CoBi2Se4 (R-3m); rev-vdW-DF2; volume: 24 Å³ per atom
Al2SeS (P-3m1), sheet, 1 layer; PBEsol+D3; calculated smallest direct gap: 2.627 eV
InLiO2 (R-3m, no. 166), (11-20)-oriented surface, 6.4 Å slab; DFT-PBEsol; mean distance to the nearest neighbour: 1.993 Å; distance between the film's outermost nuclei: 4.639 Å; shortest distance between two atoms: 1.897 Å
Cu3Au-type Au3Pd, (111)-oriented surface, 4.7 Å slab; EAM (force field); surface energy: 1.0 J/m²